DFT results

formula, symmetry, system, functional, result
AuCrF3, P-1, -, r2SCAN+U, formation energy from the elements -2.37 eV per atom
(001)-oriented Zr3Co2Pd2In2Sb surface, I-4m2, -, r2SCAN+rVV10, specific surface energy 1.65 J/m2
W2MnCoB2, Pmn21, -, r2SCAN meta-GGA, magnetic moment per atom 0.00 Bohr magnetons per atom
GeO2, C2/m, (20-1) surface, r2SCAN meta-GGA, specific surface energy 0.34 J/m2
LaMg3InAs4, P-42m, -, r2SCAN+rVV10, D_calc 4.08 g cm⁻³; decomposition energy (negative if stable) 161 meV per atom; cohesive energy 3.49 eV per atom
Sr5CoP4, Pnma, -, r2SCAN meta-GGA, magnetic moment per atom 0.00 Bohr magnetons per atom
Ge2Se3, C2, -, r2SCAN+rVV10, magnetic moment per atom 0.00 Bohr magnetons per atom
TaNb4Fe4Ge4, I4/m, -, r2SCAN meta-GGA, bulk modulus B0 182 GPa
ZrSnSiO6, P-31c, -, r2SCAN+rVV10, magnetic moment per atom 0.00 Bohr magnetons per atom
Ni5CuSbSe2, I-4m2, -, r2SCAN meta-GGA, magnetic moment per atom 0.00 Bohr magnetons per atom
LaPdCu2, Cmcm, -, r2SCAN+rVV10, modulus of rigidity (G) 30.7 GPa; elastic modulus 83.3 GPa
Mg3In2N4, P21/c, spin-restricted, r2SCAN meta-GGA, cell volume per atom 13.2 A^3/atom